Crystal & Space group & System & Theory & Remark & Result \\
\hline
Na₁₀AsPO₈Te₂ & P4̄m2, No. 115 & - & MACE-MPA-0+D3(BJ) (machine-learned potential) & - & formation energy -1.79 eV/atom \\
MnCd₄Se₄Te & I4̄, No. 82 & - & HLE16 & - & largest spin moment on one atom 4.560 μB \\
rock-salt zinc oxide & Fm3̄m, No. 225 & point defect N_O, 12.5% N & r²SCAN & - & lattice constant a 4.277 Å; mean distance from the doped site to its 6 nearest neighbours 2.103 Å; change in volume per atom -0.136 % \\
PtSSe & R3̄m, No. 166 & two-dimensional crystal, 4 layers & r2SCAN+rVV10 & - & ionization potential 5.79 eV \\
Cu₂Tl₂GeTe₄ & Fmm2, No. 42 & - & LDA & - & calculated gap between filled and empty levels 0.000 eV \\
K₂SeSO₈ & P1, No. 1 & - & MACE-MPA-0 (machine-learned potential) & - & bulk modulus 17 GPa \\
intermetallic TiCo₄Pt & F4̄3m, No. 216 & - & BLYP & doubtful & density of states within about 0.4 eV of the Fermi level 1.321 states/eV per atom; spin polarisation near the Fermi level -63.35 %; largest spin moment on one atom 1.457 μB \\
CoAl5 & P-3m1 & - & PBEsol & - & transverse speed of sound in a polycrystal 3.653 km/s; elastic Debye temperature 495.1 K \\
magnesium mercury zinc sulfide (MgHgZnS₃) & Imm2, No. 44 & (010) surface plane, 6.0 Å film & SG4 & - & ionization potential 5.50 eV \\
cesium titanium selenide (CsTi₅Se₈) & C2/m, No. 12 & point defect As_Se (site 3 of 4), 1 in 16 & r²SCAN & - & lattice constant a 19.05 Å; lattice constant b 3.657 Å; lattice constant c 9.284 Å; mean distance from the doped site to its 3 nearest neighbours 2.506 Å; change in volume per atom 0.071 % \\
cadmium gallium aluminum oxide (CdGa₅Al₅O₁₆) & Cm, No. 8 & - & MACE-MPA-0 (machine-learned potential) & - & bulk modulus 171 GPa \\
In2Al2P3As & Fmm2 & neutral In interstitial, 32-atom cell & r²SCAN & - & largest shift of a host atom 0.245 Å \\
ordered Hf₀.₂₅Zr₀.₇₅N & P6̄m2, No. 187 & point defect Pb_Hf, 1 in 4 & r2SCAN+SOC & - & density of states within about 0.4 eV of the Fermi level 0.264 states/eV per atom \\
zinc tantalum nitride (Zn₂TaN₃) & Cmc2₁, No. 36 & - & MACE-MPA-0 (machine-learned potential) & - & volume 12.9 Å³/atom \\
Sc3InAl2N6 & P-3m1 & neutral In-on-Al antisite, 48-atom cell, from the pure elements & vdW-DF-cx & doubtful: it includes the strain energy of another functional's geometry & formation energy 3.52 eV \\
Hf5ScRu4Ga2 & I4/mmm & - & PBEsol & - & volume 16.9 Å³/atom \\
ordered Hg₀.₅Zn₀.₅Se₀.₂₅Te₀.₇₅(112̄0) surface & P3m1, No. 156 & 4.4 Å film & r²SCAN & - & electron affinity 3.46 eV \\
ordered In₀.₂Al₀.₈P & Cm, No. 8 & - & HSE06 & - & calculated widest gap near the Fermi level 2.223 eV; calculated gap between filled and empty levels 2.223 eV \\
hafnium tungsten titanium oxide (Hf₂WTiO₈) & Imm2, No. 44 & (100) surface plane, 10.0 Å film & r²SCAN & doubtful & surface energy 1.19 J/m2 \\
ordered In₀.₈Al₀.₂Sb & I4̄m2, No. 119 & - & PBEsol & - & shear modulus (Hill average) 21.81 GPa; Young's modulus (Hill average) 56.20 GPa; elastic constant C11 77.83 GPa; elastic constant C12 21.40 GPa; elastic constant C13 34.43 GPa; elastic constant C33 62.50 GPa \\
CaMo6Te6 & P-6 & neutral Te vacancy (site 2 of 2), 26-atom cell, from the pure elements & r²SCAN & - & formation energy 2.65 eV \\
YAu8Al2 & C2/m & - & PBEsol & - & density of states within about 0.4 eV of the Fermi level 0.276 states/eV per atom \\
intermetallic Sc₄Ru₂PdGa(112̄0) surface & R3̄m, No. 166 & 9.1 Å film & PBEsol & - & density of states within about 0.2 eV of the Fermi level 0.677 states/eV per atom \\
intermetallic FeIr₅(010) surface & Cm, No. 8 & 5.4 Å film & HSE06 & - & magnetic moment 1.08 μB/atom \\